We ran HSE06 hybrid DFT on Cs₄HgP₂ (R3̄m, No. 166) and found that its calculated energy band gap is 1.47 eV. When CsKAu (Cmcm, No. 63) is calculated with r2SCAN meta-GGA, the net magnetization is 0.00 μ_B/atom. When YPd2Cd (Fm-3m) is calculated with r2SCAN meta-GGA, the energy width of the hyperbolic regime is 0.00 eV, the C*ab is 19, the perceptual lightness L* is 74, the a* (CIE 1976 L*a*b*) is 0.00, the CIE b* is 19 and the minimum plasma frequency over polarization directions is 6.53 eV. We ran r2SCAN meta-GGA on Pt₂Cu₂Zn (I4/mmm, No. 139) and found that its mass per unit volume is 14.57 g/cm^3, its signed distance to the hull of all other phases (positive above) is 26 meV per atom and its DOS(EF) is 0.284 per eV per atom. When NaTlBi₂S₄ (C2/m, No. 12) is calculated with HSE06 hybrid DFT, the calculated minimum direct energy gap is 1.57 eV. When Cs₃BeH₅ (I4/mcm, No. 140) is calculated with r2SCAN+rVV10, the net magnetization is 0.00 μ_B/atom. We ran r2SCAN+rVV10 on 321 phase Nb₃CAs₂ and found that its mean atomic volume is 15.3 Å^3/atom. We ran r2SCAN, from the optical spectrum on Nb2Sn (I4/mmm) and found that its intraband plasma energy ħω_p is 3.98 eV. When Li₅VO₂F₄ (P3̄m1, No. 164) is calculated with r2SCAN+U (remark: the magnetic order is undecided), the maximum local magnetic moment is 1.45 μB and the net magnetization is 0.00 T. When RbAgBr₂ (Cmcm, No. 63) is calculated with r2SCAN+rVV10 with independent particles and HSE06's gap, at long wavelengths, the long-wavelength birefringence in the independent-particle approximation is 0.040 and the long-wavelength refractive index (IPA) is 1.82. We ran r2SCAN meta-GGA on Rb₂SrGeSe₄ (P2₁2₁2, No. 18) and found that its formation energy per atom is -1.26 eV atom⁻¹. We ran r2SCAN meta-GGA on Rb₂Li₂ZrTe₄ (C2/m, No. 12) and found that its mass per unit volume is 4.54 g/cm^3, its signed distance to the hull of all other phases (positive above) is -4 meV per atom and its cohesive energy per atom is 3.38 eV atom⁻¹. When Rb3V5O14 (P31m) is calculated with HSE06 hybrid DFT, the calculated energy band gap is 3.49 eV. When Bi₂MoO₆ (Fmm2, No. 42) is calculated with HSE06, of the electrons alone, at long wavelengths, the birefringence is 0.087 and the refr. index is 2.250. When V₂HO (R3̄m, No. 166) is calculated with r2SCAN meta-GGA, the mean atomic volume is 8.3 Å^3/atom. When Rb₃AuPb₄H₂ (Cm, No. 8) is calculated with r2SCAN+rVV10, the calculated energy band gap is 0.45 eV. When In₄Sn (P3m1, No. 156) is calculated with DFT (PBEsol), the mass per unit volume is 7.45 g/cm^3 and the DOS(EF) is 0.43 per eV per atom. We ran r2SCAN+rVV10 on MgBeSe₂ (I4̄2d, No. 122) and found that its effective mass of the large electron polaron is 0.431 m₀, its electron Fröhlich coupling constant α is 0.70, its Fröhlich polaron binding energy for electrons is 36.6 meV, its Fröhlich hole–LO-phonon coupling constant α is 1.06, its large hole polaron binding energy is 55.8 meV and its average LO phonon energy is 52 meV. We ran r2SCAN meta-GGA on Zr₂CoRu (Fm3̄m, No. 225) and found that its maximum local magnetic moment is 1.52 μB, its net magnetization is 0.19 T, its abs(P(EF)) is 56 % and its energy advantage of parallel spin alignment over the best alternative arrangement is 26.3 meV per magnetic atom. When LuCl₃ (P6₃/mmc, No. 194) is calculated with the Bethe-Salpeter equation (on r2SCAN's bands), the Bethe-Salpeter binding energy Eb of the first singlet exciton is 1.139 eV, the energy of the first bright exciton relative to the lowest singlet exciton is 376 meV, the total oscillator strength per unit volume of the lowest-energy bright exciton is 1.69 per nm³, the oscillator strength of the first bright exciton along its strongest polarization direction is 5.1 per nm³ and the exciton singlet–triplet splitting is 37.4 meV. We ran r2SCAN+U on Li₂BiCo₃O₈ (R3̄m, No. 166) and found that its mass per unit volume is 6.18 g/cm^3 and its signed distance to the hull of all other phases (positive above) is 22 meV per atom. We ran vdW-DF3-opt2 on SrH (P4/nmm, No. 129) and found that its formation energy per atom is -0.45 eV atom⁻¹. When TlHS (Cmc2₁, No. 36) is calculated with r2SCAN meta-GGA, the largest principal effective mass of holes is 1.62 m₀, the DOS effective mass md* for holes is 0.97 m₀, the separation ΔE between the top valence band and the next lower band at the hole band edge is 0.23 eV and the smallest energy separation to the next band among states near the valence band maximum is 0.00 eV. When NaZrS₂ (P6₃/mmc, No. 194) is calculated with DFT (PBE), the formation energy per atom is -1.52 eV atom⁻¹. When Ga₂Se₃ (C222₁, No. 20) is calculated with an optimally tuned hybrid with spin-orbit coupling, the calculated energy band gap is 2.10 eV. In experiments on Ga2Se3 (β, Cc), the band gap is 1.98 eV (300 K, electrical). We ran r2SCAN+rVV10 on TlCu₂Te₂ (I4/mmm, No. 139) and found that its width of the transparency window above the lowest plasmon is 0.00 eV, its energy width of the hyperbolic regime is 0.15 eV, its C*ab is 12, its perceptual lightness L* is 66, its a* (CIE 1976 L*a*b*) is -3 and its CIE b* is -11. When ScRhH₄ (P4/mmm, No. 123) is calculated with r2SCAN meta-GGA, the mean atomic volume is 7.8 Å^3/atom. When Zn₃Te₂I₂ (P4̄m2, No. 115) is calculated with r2SCAN+D4, the mean atomic volume is 32.1 Å^3/atom. When Nb₄BCS₂ (P3̄m1, No. 164) is calculated with r2SCAN meta-GGA, the mass per unit volume is 6.79 g/cm^3, the signed distance to the hull of all other phases (positive above) is 9 meV per atom, the cohesive energy per atom is 6.66 eV atom⁻¹ and the DOS(EF) is 0.37 per eV per atom. When Li₂MgAl (F4̄3m, No. 216) (compare: mixture) is calculated with BEEF-vdW, the BEEF-vdW formation energy is -0.108 eV atom⁻¹, the standard deviation σ_BEEF of the formation energy E_f is 0.093 eV atom⁻¹, the spread in the energy relative to the mixture of competing phases is 24 meV per atom and the proportion of ensemble members predicting it to be more stable than the competing-phase mixture is 13 %. We ran r2SCAN+rVV10 on RbIO₃ (R3m, No. 160) and found that its formation energy per atom is -1.07 eV atom⁻¹. When LiRhSe₂ (P3̄m1, No. 164) is calculated with HSE06 hybrid DFT, the calculated energy band gap is 1.31 eV.